Calculated properties

compound  symmetry  experiment  functional  result
silicon(IV) oxide  I-42d  SiO2 (amorphous, fused quartz): static permittivity = 3.9 (at 1 MHz); SiO2 (phase not stated): electronic permittivity = 2.37  r2SCAN meta-GGA  isotropic average of the electronic dielectric tensor 2.10; average static dielectric constant 3.7; mean polar optical phonon energy 104 meV; mean phonon frequency 71 meV
zinc germanium diphosphide  P-4m2  ZnGeP2 (chalcopyrite, I-42d): electronic permittivity = 10.07  r2SCAN meta-GGA  isotropic average of the electronic dielectric tensor 11.07
Ba2AgCuS2F2  P-4m2  -  r2SCAN meta-GGA  isotropic average of the electronic dielectric tensor 4.83
melilite-type Pr2Be2GeO7  -  -  r2SCAN meta-GGA  isotropic average of the electronic dielectric tensor 3.60; average static dielectric constant 11.2; mean polar optical phonon energy 68 meV; mean phonon frequency 53 meV
lead(II) zirconate  Amm2  PbZrO3 (Pbam): electronic permittivity = 4.8  r2SCAN meta-GGA  isotropic average of the electronic dielectric tensor 5.49
CdGaSbSe  R3m  -  r²SCAN+rVV10 and r²SCAN  isotropic average of the electronic dielectric tensor 10.15
Ag2HgGeTeS3  Cm  -  r2SCAN meta-GGA  isotropic average of the electronic dielectric tensor 9.00; average static dielectric constant 15.0; mean polar optical phonon energy 16 meV; mean phonon frequency 19 meV
Sr2HfZrO6  Fm-3m  -  r2SCAN meta-GGA  isotropic average of the electronic dielectric tensor 4.14
AgCd2InS4  Cm  -  r²SCAN+rVV10 and r²SCAN  isotropic average of the electronic dielectric tensor 6.15
BaCuP  P-6m2  -  r2SCAN meta-GGA  isotropic average of the electronic dielectric tensor 11.35
CaNiO3  P6_3mc  -  r²SCAN+U and r²SCAN  isotropic average of the electronic dielectric tensor 5.83
Cd2OS  Cm  -  r2SCAN meta-GGA  isotropic average of the electronic dielectric tensor 6.16